Li2Br3 [R-3c], on the lattice of Li2I3
functional: PBE
density of states within about 0.2 eV of the Fermi level: 1.381 states/eV per atom